First-principles data

Within r²SCAN, LiAlSnSe4 in No. 74 is found to have a crystallographic density D_x of 4.806 g/cm^3, an avg. NN distance r_NN of 2.548 Å, a length of lattice vector a of 7.587 Å, a lattice constant b of 7.866 Å, a unit-cell parameter c of 10.85 Å and an average distance from Li to its 4 nearest neighbors of 2.515 Å.

The (110) face of NbVMn2 in No. 123 (t_film = 4.1 Å) was studied in vdW-DF2 (remark: doubtful), where its E_vac − E_F equals 4.64 eV.

A neutral Va_Ge center (next to 4 Sn) in ordered Sn0.5Ge0.5 in No. 115 (calculated in a cell of 32 atoms) was studied in HSE06, where its electronic DOS in a window of about ±0.4 eV centered on the Fermi energy equals 0.181 states/eV per atom.

Within r2SCAN+rVV10, a Ni_Sb center (3-fold site) in Sb2AsS2 in No. 12 (substituted fraction x = 1/12) is found to have a substitution energy of 1.42 eV.

Within HSE06, Na substituting for Zr (site 1 of 2) in Hf3Zr4TaN8 in R-3m (1 in 8) is found to have an electronic DOS in a window of about ±0.4 eV centered on the Fermi energy of 0.238 states/eV per atom.

The (100) surface of V2PtSi2 in P4/mbm (12.4 Å film) was studied in GGA-PBEsol, where its E_vac − E_F equals 4.16 eV.

Within GGA-PBEsol, a Ni_Fe center (next to 8 Fe) in Fe5Al in No. 12 (substituted fraction x = 1/20) is found to have a substitution energy of 0.41 eV.

ordered AlP0.8Sb0.2 in No. 44 was studied in PBEsol+D3, where its effective mass of electrons equals 0.32 m_0.

Within HISS, the (001) face of ZrPtSi2 in No. 63 (t_film = 7.8 Å) is found to have a calculated VBM–CBM gap of 0.00 eV.

Within r2SCAN+D3(BJ), Pd5SnTeSe in No. 65 is found to have a cell volume per atom of 18.9 A^3/atom.

Co2CuSn4 in C2/m was studied in r²SCAN, where its cell volume per atom equals 18.4 A^3/atom.

Within r²SCAN, the (0001) surface of In2Se in P63/mmc (5.6 Å film) is found to have a surface energy γ of 0.18 J/m2.